DFT results

## strontium tetraborate (Pmn21)
r2SCAN results
electron Frohlich coupling: 3.70
electron polaron binding: 316 meV
electron polaron mass: 3.3 m_e
mean longitudinal polar phonon: 81 meV